monoclinic KV2Br3Cl3 (#8)
functional: SevenNet-0 (machine-learned potential)
ΔHf: -1.37 eV atom⁻¹